First-principles data

monoclinic HfO2 [P21/c], interstitial Fe, charge 0, spin 1, about C1 symmetry, nucleus: O with 4 Hf at 2.16 to 2.32 Å and 1 Fe at 2.41 Å, 2.41 Å from the atom with the most spin
functional: PBEsol on HSE06 geometries
remark: the sign means little, as η is near 1
¹⁷O nuclear quadrupole coupling e²Qq/h: 0.79 MHz

α-quartz SiO2, As-As pair (As_Si–As_Si), charge +1, spin 1/2, about C1 symmetry, nucleus: O with 1 Si at 1.64 Å and 1 As at 1.72 Å, 1.72 Å from the atom with the most spin
functional: r2SCAN on HSE06 geometries
remark: this charge is never the stable one
¹⁷O nuclear quadrupole coupling e²Qq/h: -8.00 MHz
site spin magnetisation (Voronoi-cell integration): 0.048 electrons

rutile (TiO2), Al-vacancy pair (Al_Ti–v_O), charge +2, spin 1/2, about C1 symmetry, nucleus: O with 2 Ti at 1.86 to 2.12 Å and 1 Al at 1.89 Å, 2.58 Å from the atom with the most spin
functional: PBEsol on HSE06 geometries
remark: the sign means little, as η is near 1
¹⁷O nuclear quadrupole coupling e²Qq/h: -1.58 MHz

beta-Ga2O3, Ge-vacancy pair (Ge_Ga–v_Ga), charge 0, spin 1, on the Ga site with 4 O at a mean 1.84 Å and the Ga site with 4 O at a mean 1.84 Å, about C2h symmetry, nucleus: O with 4 Ga at 1.88 to 2.10 Å, 2.74 Å from the atom with the most spin, mean of 4 alike
functional: r2SCAN on HSE06 geometries
¹⁷O nuclear quadrupole coupling e²Qq/h: -2.18 MHz
site spin magnetisation (Voronoi-cell integration): 0.031 electrons